Calculated properties

1. LaPd2ZnHg in F222: r²SCAN+SOC density of states within about 0.4 eV of the Fermi level 0.492 states/eV per atom